Crystal & Symmetry & Case & Theory & Remark & Result \\
\hline
monoclinic HfO2 & P21/c & interstitial B, charge -2, spin 1/2, about C1 symmetry, nucleus: O with 4 Hf at 2.12 to 2.27 Å, 2.64 Å from the atom with the most spin & PBEsol on HSE06 geometries & this charge is never the stable one & ¹⁷O hyperfine coupling (Axx + Ayy + Azz)/3 -33.7 MHz; anisotropic part b of the ¹⁷O hyperfine interaction (A∥ = a_iso + 2b) -8.90 MHz; ¹⁷O quadrupolar coupling constant CQ 0.85 MHz; N↑ − N↓ in the atom's Voronoi cell 0.070 electrons \\
quartz (SiO2) & P3221 & Cu dopant on a Si site (Cu(Si)), charge -1, spin 1, about C2 symmetry, nucleus: O with 2 Si at 1.60 to 1.62 Å, 4.33 Å from the atom with the most spin, mean of 2 alike & PBEsol on HSE06 geometries & - & ¹⁷O hyperfine coupling (Axx + Ayy + Azz)/3 -3.77 MHz; anisotropic part b of the ¹⁷O hyperfine interaction (A∥ = a_iso + 2b) -0.96 MHz; ¹⁷O quadrupolar coupling constant CQ -5.15 MHz; N↑ − N↓ in the atom's Voronoi cell 0.012 electrons \\
ZnGaInO4 & P2/m & Co dopant on a Ga site (Co(Ga)), Ga and Zn ordered in rows, charge +1, spin 3/2, about Cs symmetry, nucleus: O with 1 Ga at 1.93 Å, 1 Co at 1.96 Å and 2 Zn at 2.03 Å, 1.96 Å from the atom with the most spin & PBEsol on HSE06 geometries & the ground state is unsure & ¹⁷O hyperfine coupling (Axx + Ayy + Azz)/3 -0.33 MHz; anisotropic part b of the ¹⁷O hyperfine interaction (A∥ = a_iso + 2b) 1.53 MHz; ¹⁷O quadrupolar coupling constant CQ -2.70 MHz; N↑ − N↓ in the atom's Voronoi cell -0.037 electrons \\
HfZrO4 & Pc & vacancy of O, polar orthorhombic phase, Hf and Zr in alternate (001) planes, charge -1, spin 1/2, on the O site with 2 Hf and 2 Zr at a mean 2.19 Å, about C1 symmetry, nucleus: O with 2 Zr at 2.01 to 2.22 Å and 1 Hf at 2.08 Å, 2.22 Å from the atom with the most spin & r²SCAN on HSE06 geometries & in a test radical the isotropic part was over 25% off the all-electron value & ¹⁷O hyperfine coupling (Axx + Ayy + Azz)/3 -12.3 MHz; anisotropic part b of the ¹⁷O hyperfine interaction (A∥ = a_iso + 2b) -3.22 MHz \\
monoclinic ZrO2 & P21/c & N on O's site, charge +2, spin 1/2, on the O site with 3 Zr at a mean 2.09 Å, about C1 symmetry, nucleus: O with 1 N at 1.38 Å and 3 Zr at 2.29 to 2.30 Å, 1.38 Å from the atom with the most spin & hybrid DFT (HSE06) & - & ¹⁷O hyperfine coupling (Axx + Ayy + Azz)/3 -13.3 MHz; anisotropic part b of the ¹⁷O hyperfine interaction (A∥ = a_iso + 2b) -23.2 MHz; ¹⁷O quadrupolar coupling constant CQ -11.4 MHz; quadrupolar asymmetry parameter ηQ 0.48; N↑ − N↓ in the atom's Voronoi cell 0.126 electrons; site-projected net spin of s character (PAW sphere) 0.002 electrons \\
α-Al2O3 & R-3c & H-Si pair (H(i)–Si(Al)), charge +1, spin 1/2, about C1 symmetry, nucleus: O with 4 Al at 1.87 to 1.97 Å and 1 H at 2.01 Å, 2.01 Å from the atom with the most spin & hybrid DFT (HSE06) & this charge is never the stable one & ¹⁷O hyperfine coupling (Axx + Ayy + Azz)/3 -42.3 MHz; anisotropic part b of the ¹⁷O hyperfine interaction (A∥ = a_iso + 2b) -10.0 MHz; ¹⁷O quadrupolar coupling constant CQ 2.04 MHz; quadrupolar asymmetry parameter ηQ 0.54; N↑ − N↓ in the atom's Voronoi cell 0.055 electrons; site-projected net spin of s character (PAW sphere) 0.005 electrons \\
anatase TiO2 & I41/amd & N on O's site, charge 0, spin 1/2, about C2v symmetry, nucleus: O with 3 Ti at 1.91 to 1.97 Å, 3.83 Å from the atom with the most spin, mean of 2 alike & r²SCAN on HSE06 geometries & this charge is never the stable one; in a test radical the isotropic part was over 25% off the all-electron value & ¹⁷O hyperfine coupling (Axx + Ayy + Azz)/3 1.92 MHz; anisotropic part b of the ¹⁷O hyperfine interaction (A∥ = a_iso + 2b) 0.29 MHz \\